When S_Co in cubic CoSi₂ (Fm3̄m) is calculated with PBEsol + defect scattering theory (remark: not checked against measurements), the residual resistivity per atomic percent in the dilute limit is 12.2 μΩ cm per at.%.
We ran PBEsol + defect scattering theory on Oᵢ in hexagonal Al₃Ir (P6₃/mmc) (remark: not checked against measurements; the lattice has imaginary phonons in one or more functionals) and found that its Tr(Δρ_0)/(3c) (c → 0) is 17.6 μΩ cm per at.%.
When a nearest-neighbor B_C–N_C pair in 4H-SiC (P6₃mc) (4H polytype, charge +1, spin 1/2, on the hexagonal site of C and the quasi-cubic site of C, about C1 symmetry, nucleus: C with 4 Si at 1.88 to 1.93 Å, 3.06 Å from the atom with the most spin) is calculated with HSE, the A_iso(¹³C) is 16.4 MHz, the ¹³C anisotropic hyperfine parameter b (A∥ = a + 2b) is 10.8 MHz, the atomic spin population (Voronoi partitioning) is 0.098 electrons, the N_s↑ − N_s↓ in the atom's PAW sphere is 0.004 electrons and the spin-up minus spin-down p occupation in the atom's PAW sphere is 0.059 electrons.
We ran r²SCAN on an O atom (bonded to 1 In and 3 Zn; 3.37 Å from the defect) at an O vacancy (charge 0; the missing O was bonded to 2 In and 2 Zn; nearest metals In at 2.0 Å, Zn at 2.0 Å, Zn at 2.1 Å, In at 2.4 Å and Zn at 3.4 Å) in amorphous In-Zn oxide (In:Zn = 1:2) (remark: not checked against measurements; a learned potential made the glass; it may ionize in a larger cell; with the core hole its sign may differ) and found that its initial-state contribution to the O 1s binding energy shift from the average over O atoms in the defect-free film is -0.34 eV and its initial-state chemical shift of the O 1s XPS binding energy from the same atom's defect-free value is -0.05 eV.